Computed values

1. ordered Ba₀.₂₅Sr₀.₇₅ (Pm3̄m): GGA-PBEsol density ρ 3.07 g/cc, decomposition energy ΔEd (compound minus competing phases) 7 meV per atom, Fermi-level density of states 1.06 per eV per atom